Q: What does r²SCAN give for SrIn2O4 (Ama2)?
A: The harmonic mean of the directional hole effective masses is 1.260 m_0.

Q: What does r²SCAN give for LiAlSiGeO6 (P2) (+1% biaxial strain in the (010) plane)?
A: The electron band mass is 0.52 m_0.